Calculated properties

MgIn3O (Pm-3m, cubic) by HSE06 hybrid DFT → near-Fermi-level density of states (DOS, window half-width ≈ 0.4 eV) 0.376 states/eV per atom, highest Gamma-point phonon wavenumber of the calculated cell 232.3 cm^-1
ZrCuNi3Ga (R3m, rhombohedral) by r2SCAN meta-GGA → near-Fermi-level density of states (DOS, window half-width ≈ 0.4 eV) 0.684 states/eV per atom, highest Gamma-point phonon wavenumber of the calculated cell 375.4 cm^-1
AuGeSeS2 (C2/m, monoclinic) by HSE06+D3(BJ) → near-Fermi-level density of states (DOS, window half-width ≈ 0.4 eV) 0.332 states/eV per atom
Ba4Sr6PdPt (C2/m) by SOGGA → near-Fermi-level density of states (DOS, window half-width ≈ 0.4 eV) 1.036 states/eV per atom